At the r²SCAN level, TaCuGe2 (space group No. 129) shows a formation energy of -0.2 eV per atom. At the r²SCAN level, Ba2Bi2O2Te3 (space group No. 12) shows a formation energy of -1.6 eV per atom.